First-principles data

| formula | system | method | remark | result |
|---|---|---|---|---|
| ALD surface step CH3OH* + O* → CH3O* + OH* on Ru(0001) with 9.8 nm⁻² of preadsorbed O | 1.02 nm² of surface per periodic cell | rev-vdW-DF2 | - | stretched O-H bond length in the TS geometry (bond breaking) 1.31 Å; length of the forming H-O bond in the transition state 1.14 Å; magnitude of the TS imaginary frequency with the slab atoms held fixed 644 1/cm; net QTAIM charge on the adsorbate in the transition state -0.75 e; ZPVE correction to the forward barrier height -0.14 eV |
| CH3OH(ads) → CH3O(ads) + H(ads) on acetylacetonate-covered Mo(110) (2.3 ligands/nm²) | 1.75 nm² cell, acac: acetylacetonate | rev-vdW-DF2 | the layer has a lower arrangement that the search missed; the barrier may be too high, as the path starts above the reactants' lowest state | stretched O-H bond length in the TS geometry (bond breaking) 1.18 Å; magnitude of the TS imaginary frequency with the slab atoms held fixed 1011 1/cm; net QTAIM charge on the adsorbate in the transition state -0.32 e; ZPVE correction to the forward barrier height -0.19 eV |